At the r2SCAN meta-GGA level, ScPd3Cu2 in Cmmm shows a resistivity times mean free path along worst axis of 30.5 ×10⁻¹⁶ Ω m².